| crystal | space group | case | method | remark | result |
|---|---|---|---|---|---|
| Nb2V3Fe | P63/mmc | neutral V vacancy, 36-atom cell, from the pure elements | PET-OMat-S (machine-learned potential) | - | defect formation energy 2.57 eV |
| CuNiNb₆ | #139 | (100)-oriented surface, 11.6 Å film | HISS | doubtful: it includes the strain energy of another functional's geometry | surface energy σ 2.41 J m-2 |